DFT results

compound  space group  case  theory  remark  result
FeSi-type ruthenium monosilicide  -  substitutional tellurium impurity at the silicon site  r2SCAN meta-GGA  -  net atomic charge of Te from Bader analysis, defect charge state +2 0.30 e; net atomic charge of Te from Bader analysis, defect charge state +1 0.28 e; net atomic charge of Te from Bader analysis, defect charge state 0 0.26 e
gallium arsenide  -  substitutional tellurium impurity at the arsenic site  r2SCAN meta-GGA  -  net atomic charge of Te from Bader analysis, defect charge state +1 -0.55 e
indium phosphide  -  substitutional tellurium impurity at the phosphorus site  r2SCAN+rVV10  -  net atomic charge of Te from Bader analysis, defect charge state +1 -0.65 e
bare InP (001) slab with a mixed-dimer 2×4 reconstruction  -  neutral Te atom on P's site, lateral cell area of 2.77 nm²  r2SCAN+rVV10  -  Bader charge of the Te atom (in the top atomic layer) -0.62 e; Bader charge of the Te atom (in the third atomic layer) -0.71 e; Bader charge of the Te atom (in the fifth atomic layer) -0.68 e; Bader charge of the Te atom (in the seventh atomic layer) -0.68 e
indium arsenide  -  substitutional tellurium impurity at the arsenic site  r2SCAN+rVV10  -  net atomic charge of Te from Bader analysis, defect charge state +1 -0.65 e
4H-silicon carbide  No. 186  substitutional tellurium impurity at the carbon site, substitutional site 2a, coordination number 4 with Si ligands, mean bond length at the site 1.89 Å  r2SCAN meta-GGA  this charge state isn't settled  net atomic charge of Te from Bader analysis, defect charge state +2 -1.36 e; net atomic charge of Te from Bader analysis, defect charge state 0 -1.33 e